First-principles data

Formula & Symmetry & Case & Functional & Remark & Result & observed \\
\hline
hexagonal Al$_5$Ca$_2$SnSr$_3$ & P$\bar{6}$m2, no. 187 & neutral missing Ca atom, 33-site supercell, all Δμ = 0 relative to the elemental phases & HSE06 & doubtful: it includes the strain energy of another functional's geometry & formation energy 1.3 eV & - \\
tetragonal SiW$_2$ & I4/mcm, no. 140 & neutral missing Si atom, 24-atom cell, Si-rich growth conditions & MS-PBEl & doubtful: it includes the strain energy of another functional's geometry & formation energy 2.1 eV & - \\
monoclinic AgAl$_{15}$Ni$_2$Ti$_3$ & Cm, no. 8 & - & MACE-MPA-0 (machine-learned potential) & - & polycrystalline shear modulus in the Voigt-Reuss-Hill approximation 34.10 GPa; Young's modulus (Voigt–Reuss–Hill average) 91.35 GPa; highest phonon frequency at q = 0 for the cell used in the calculation 313.2 1/cm; enthalpy of mixing ΔH$_{mix}$ from the R3m end members TiNiAl$_5$ and TiAgAl$_5$ 10.33 meV atom⁻¹; ν$_H$ 0.339; longitudinal wave speed c$_L$ in a polycrystal 6.006 km s⁻¹ & - \\
rhombohedral Co$_6$Nb$_4$Ta$_3$ & R$\bar{3}$m, no. 166 & - & HSE06 & doubtful: it includes the strain energy of another functional's geometry & formation energy per atom 0.1 eV per atom & - \\
rhombohedral C$_3$Mo$_2$Zr$_2$ & R3m, no. 160 & - & r²SCAN & - & a 3.190 Å; unit-cell parameter c 30.64 Å; density 7.572 g/cm^3; mean nearest-neighbour distance 2.192 Å; minimum distance between any two atoms 2.087 Å & - \\
rock-salt lead monotelluride(110) slab & Fm$\bar{3}$m, no. 225 & 13.7 Å thick & PBE0@PBE & - & ionization energy 5.4 eV & PbTe (Fm-3m): ionisation energy = 4.9 eV (photoemission threshold) \\
In3O4 & I41/amd & Sn substituting for In (4-fold site), 1 in 12 & BEEF-vdW & doubtful: it includes the strain energy of another functional's geometry & substitution energy E$_{sub}$ 0.0 eV & - \\
trigonal C$_2$Hf$_5$N$_4$V & P3m1, no. 156 & neutral C self-interstitial, 48-site supercell, all Δμ = 0 relative to the elemental phases & r²SCAN+rVV10 & - & formation energy 3.6 eV & - \\
tetragonal Ag$_2$GeMgO$_4$(100) slab & I$\bar{4}$, no. 82 & 7.5 Å thick & HSE06 & - & theoretical E$_g$^dir 2.098 eV & - \\
CaIrInGa2Al & Pmma & (001) surface, 21.3 Å film & optB88-vdW & - & average DOS within approximately ±0.2 eV of the Fermi level 0.383 states/eV per atom & - \\
LaIrCoP2 & I-4m2 & As substituting for P, 25% As & r²SCAN & - & average DOS within approximately ±0.4 eV of the Fermi level 0.604 states/eV per atom & - \\
Na2LiRhCl6 & R3 & neutral Rh-on-Na antisite (site 2 of 2), 30-atom cell & PBEsol+DMFT & - & largest long-lived d-shell local moment in the paramagnetic state 0.913 Bohr magnetons; largest unscreened (instantaneous) d-shell local moment 1.248 Bohr magnetons & - \\
Sc2ZrIn & I-4m2 & - & MACE-MPA-0 (machine-learned potential) & - & formation energy per atom -0.2 eV per atom & - \\
trigonal Hg$_2$MgTe$_3$ & P3m1, no. 156 & P dopant on a Te site (site 3 of 6), 1 out of 18 & r²SCAN & - & substitution energy E$_{sub}$ 1.3 eV & - \\
Ge2SnClF7 & Cm & - & rev-vdW-DF2 & - & volume 18 A^3/atom & - \\
orthorhombic GeS & Pnma & Bi substituting for Ge, 1 in 16 & MS1 & doubtful: it includes the strain energy of another functional's geometry & substitution energy E$_{sub}$ 0.9 eV & - \\
MnFeCo2 & P4/mmm & Zn substituting for Fe, 1 in 8 & r²SCAN & - & substitution energy E$_{sub}$ 0.9 eV & - \\
CaCu2Pd2Zn2 & Imm2 & - & PET-OMAD-S (machine-learned potential) & - & bulk modulus B 109 GPa & - \\
tetragonal Cu$_2$Nb(100) slab & I4/mmm, no. 139 & 8.1 Å thick & LDA & - & work function Φ 4.6 eV & - \\
monoclinic GeO$_8$Sn$_3$ & Cm, no. 8 & neutral missing Sn atom (site 2 of 3), periodic cell with 36 atoms & r²SCANh & - & theoretical energy gap between occupied and unoccupied states 1.034 eV; net spin magnetic moment per cell 4 Bohr magnetons; maximum spin magnetic moment on a single atom 0.845 Bohr magnetons & - \\
ZrPdIn5 & P4/mmm & - & HSE06 & - & average DOS within approximately ±0.4 eV of the Fermi level 0.374 states/eV per atom; polycrystalline shear modulus in the Voigt-Reuss-Hill approximation 23.84 GPa; Young's modulus (Voigt–Reuss–Hill average) 65.21 GPa; C11 118.7 GPa; C12 50.98 GPa; C13 69.65 GPa & - \\
Ca3Ir2B & C2/c & (100) surface, 9.0 Å film & r²SCAN & - & average DOS within approximately ±0.2 eV of the Fermi level 0.532 states/eV per atom & - \\
4H-zinc monosulfide & - & Ru dopant on a Zn site (site 2 of 2), 1 out of 16 & PET-OMat-S (machine-learned potential) & - & substitution energy E$_{sub}$ 3.3 eV & - \\
tetragonal BMo$_4$Si(101) slab & P4/mcc, no. 124 & 9.2 Å thick & r²SCAN & - & mean nearest-neighbour distance 2.346 Å; separation of the film's two opposite outermost atomic planes 7.969 Å; minimum distance between any two atoms 2.221 Å & - \\
tetragonal AgAuMn(110) slab & I4mm, no. 107 & 11.8 Å thick & LDA & - & spin polarization ratio near the Fermi energy -29.24 %; maximum spin magnetic moment on a single atom 4.123 Bohr magnetons & - \\
monoclinic Cl$_2$K(010) slab & C2/m, no. 12 & 8.7 Å thick & PBEsol+D3(BJ) & doubtful: it includes the strain energy of another functional's geometry & surface energy σ 0.3 J/m2 & - \\
orthorhombic AlAu$_2$ & Fmmm, no. 69 & - & PBEsol & doubtful & unit-cell parameter c 8.744 Å & - \\
tetragonal GaInMgTe$_4$ & I$\bar{4}$, no. 82 & neutral In-on-Ga antisite, periodic cell with 35 atoms & HSE06 & - & average nearest-neighbor outward relaxation at the defect site 0.155 Å; displacement d$_{max}$ of the most displaced host atom 0.155 Å & - \\
cubic AlIrRhZn & F$\bar{4}$3m, no. 216 & - & r²SCAN & - & average DOS within approximately ±0.2 eV of the Fermi level 0.240 states/eV per atom; average v$_F$ 9.530 10⁵ m/s & - \\
CdZn2S3 & R3m & Sb substituting for Zn (site 1 of 2), 1 in 8 & PBEsol & doubtful: the moment doesn't fit the electron count, so bands are partly filled on this k-mesh & net spin magnetic moment per cell 0.704 Bohr magnetons; maximum spin magnetic moment on a single atom 0.202 Bohr magnetons & - \\
orthorhombic AlCuNi(001) slab & Cmcm, no. 63 & 3.8 Å thick & HSE12s & doubtful & average DOS within approximately ±0.2 eV of the Fermi level 0.373 states/eV per atom & - \\
hexagonal Ga$_3$GePd$_2$Y$_3$(10$\bar{1}$0) slab & P$\bar{6}$2m, no. 189 & 6.4 Å thick & LDA & - & average DOS within approximately ±0.2 eV of the Fermi level 0.658 states/eV per atom & - \\